Simulation summary

Within r2SCAN meta-GGA, BeCdGeS3O (space group #1) (+2% biaxial strain parallel to (010), zero out-of-plane strain) is found to have an E(ε) − E(0) of 6.923 meV/atom and an average in-plane stress (σxx + σyy)/2 (tensile > 0) of 2.829 GPa.
chalcopyrite LGSe was studied in MACE-MPA-0+D3(BJ) (machine-learned potential), where its E_form equals -0.9 eV/atom.
LaCd2SnGe (space group #107) (keeping the LaAg2SnGe lattice) was studied in AM05, where its calculated band gap equals 0.0 eV.
Within rev-vdW-DF2, Li2GeSSe2 (space group Imm2) is found to have a calculated smallest direct gap of 0.365 eV.
Within DFT (PBEsol), Sc2BiTe (space group C2/m) is found to have a density of electronic states g(E) within roughly 0.4 eV on either side of the Fermi level of 0.563 states/eV per atom.
Sb3AlN3P (space group #156) was studied in HSE06 hybrid DFT, where its E_form equals 0.5 eV/atom.
Within r2SCAN meta-GGA, Cu3AsS4 (space group P-43m) (-1% uniaxial strain along [110]) is found to have a density of electronic states g(E) within roughly 0.2 eV on either side of the Fermi level of 0.273 states/eV per atom, an E(ε) − E(0) of 0.489 meV/atom and a uniaxial stress (tension positive) of -0.901 GPa.
BeMg3SeTe3 (space group #8) was studied in DD-PBE0, where its calculated smallest direct gap equals 3.156 eV.